Simulation summary

One C atom captured by the Al monovacancy in OsAl in Pm-3m, no. 221 was studied in RPBE on rescaled r2SCAN geometries (remark: not checked against measurements; the lone vacancy reconstructs, with one Os atom moved from its own site to a site of Al), where its base-10 logarithm of the number of vacancies per host atom needed to bind half of the carbon atoms at 100 °C equals -9.4, its base-10 logarithm of the number of vacancies per host atom needed to bind half of the carbon atoms at 400 °C equals -5.1 and its base-10 logarithm of the number of vacancies per host atom needed to bind half of the carbon atoms at 800 °C equals -3.2.
Within DFT (PBEsol), wurtzite GaN with 41.7% Sc on the cation sublattice ((0001) growth plane, +1% biaxial strain, disorder represented by a single quasi-random Ga<sub>28</sub>Sc<sub>20</sub>N<sub>48</sub> supercell) (remark: not checked against measurements) is found to have an ε<sub>11</sub>^S (static, ⊥ c) of 11.70 and a static dielectric constant along c at fixed strain of 15.59.
Within HSE06 hybrid DFT, nitrogen in an interstitial position in monoclinic HfO<sub>2</sub> in P2<sub>1</sub>/c, no. 14 (overall spin moment 1 μB when the defect charge is -2, 0 μB when it is -3) (remark: one charge is never the lowest (negative U); the same atoms are lower as another defect; such values missed their lab check) is found to have a photoluminescence linewidth at 0 K for recombination of a conduction-band electron with the defect in charge state -2 of 0.46 eV.
ZrO<sub>2</sub> (Pca2₁) (film orientation (111), biaxial strain 0%, switching mode uniform, path via Pbcm with O through the cation planes) was studied in DFT-LDA (remark: not checked against measurements), where its polarization switching barrier equals 137.2 meV per formula unit and its ferroelectric polarization P<sub>s</sub> along c, half of the total reversal 2P_s equals 66.1 μC cm⁻².
the ionizing electron–Mo(PF<sub>3</sub>) collision yielding PF<sub>3</sub>⁺ + Mo + 2e in the gas phase was studied in ωB97M-V//ωB97X-D3(BJ) (remark: not checked against measurements; a ground state's spin is unsure), where its thermochemical threshold at 0 K equals 11.44 eV.
An O atom (bonded to 1 Ga and 3 Zn at 1.79 to 2.09 Å) in low-density amorphous InGaZnO<sub>4</sub> (5.24 g/cm³) (defect-free, melt-quenched sample 8) was studied in HSE06 on r2SCAN geometries (remark: such values missed their lab check; a learned potential made the glass), where its ¹⁷O C_Q equals -3.20 MHz.
the reaction MoO2Br* → MoO2* + Br* on Si-terminated tetragonal MoSi2(112) was studied in optB88-vdW//rev-vdW-DF2 (remark: this method puts whole depositions too far uphill; the surface itself rearranges), where its ΔE<sub>rxn</sub> (species adsorbed separately) equals -0.18 eV.
Within r2SCAN meta-GGA, an O atom (bonded to 3 In and 1 Ga; 2.83 Å from the defect) at interstitial H (charge -1; as H on metal; nearest metals Ga at 1.5 Å, Ga at 3.0 Å, In at 3.0 Å, Ga at 3.1 Å and Ga at 3.2 Å) in amorphous In-Ga oxide (In:Ga = 3:1) (remark: such values missed their lab check; a learned potential made the glass; usually not the lowest form at this charge) is found to have a ¹⁷O C_Q of -1.39 MHz and an electric field gradient asymmetry parameter of 0.88.
the gas-phase reaction BH2N(CH3)2 → BN(CH3)2 + H2 was studied in CCSD(T)//PBE0-D3(BJ) (remark: the same calculation in ωB97M-V missed its lab check on main-group barriers), where its one-step enthalpy of activation, 298 K equals 377.9 kJ mol⁻¹.
Within PBEsol ΔSCF on r2SCAN+rVV10 geometries, a C atom (in C5H4; bonded to 2 C, and to 3 Ru of the surface) of the adsorbed product of the step C5H5* → C5H4* + H* (earlier: Cp is adsorbed alone) on bare Ru(0001) (coverage 0.99 per nm²) (remark: not checked against measurements; the product may have lower forms) is found to have a core-level C 1s binding-energy shift (relative to C bonded to H and 2 C in gaseous CpH, 1.35 and 1.46 Å from its heavy neighbours, after adding the adsorbate-free surface's work function) of -1.25 eV.
The etch step (*Si)2(*SiF)Si• + BCl3(g) → (*Si)2(*SiF)SiCl + BCl2(g) (the dangling bond taking Cl from BCl3) on mono-F-terminated Si(100)-(2×1) (one F bonded to each dimer atom) (1.18 nm² supercell) was studied in r2SCAN+rVV10, where its length of the Si–Cl bond formed in the reaction, in the product geometry equals 2.06 Å.
Within rev-vdW-DF2 with HSE06 band edges, Mo on Al's site in α-Al2O3 in R-3c (with the pure elements as reservoirs) (remark: not checked against measurements) is found to have a defect formation energy at mid-gap of 6.02 eV and a most stable charge state with the Fermi level at midgap of 0.00 e.